DFT results

Calculations on conduction-band electrons in luzonite (AsCu3S4) with HSE06 + spin-orbit coupling yield a Seebeck coefficient S at T = 900 K and doping concentration 1e+18 cm⁻³ of -102 μV/K, a Seebeck coefficient S at T = 900 K and doping concentration 1e+19 cm⁻³ of -384 μV/K, a Seebeck coefficient S at T = 900 K and doping concentration 1e+20 cm⁻³ of -233 μV/K and a Seebeck coefficient S at T = 900 K and doping concentration 1e+21 cm⁻³ of -94 μV/K. With r²SCAN + spin-orbit coupling, we obtain for hole-type charge carriers in Sr(BrO3)2·H2O (#15) (remark: The holes are so heavy that they may hop rather than move in bands, which the calculation assumes) a Seebeck coefficient S at T = 900 K and doping concentration 1e+18 cm⁻³ of 849 μV/K, a Seebeck coefficient S at T = 900 K and doping concentration 1e+19 cm⁻³ of 650 μV/K, a Seebeck coefficient S at T = 900 K and doping concentration 1e+20 cm⁻³ of 452 μV/K and a Seebeck coefficient S at T = 900 K and doping concentration 1e+21 cm⁻³ of 253 μV/K.